{"formula": "amorphous SiO2 with 4.1 F per nm²", "case": "RuO4 adsorbed, 1.45 nm² cell", "xc": "transition-state theory on ωB97M-V//r2SCAN+rVV10", "remark": "not checked against measurements; one patch of a glass that a learned potential made; the slab has a lower form", "Arrhenius Ea for molecular desorption at 250 °C [eV]": 0.39, "base-10 logarithm of the rate constant for desorption of the intact molecule in s⁻¹ at 150 °C": 10.5, "base-10 logarithm of the rate constant for desorption of the intact molecule in s⁻¹ at 250 °C": 11.4, "base-10 logarithm of the rate constant for desorption of the intact molecule in s⁻¹ at 350 °C": 12.0, "base-10 logarithm of the rate constant for desorption of the intact molecule in s⁻¹ at 450 °C": 12.4}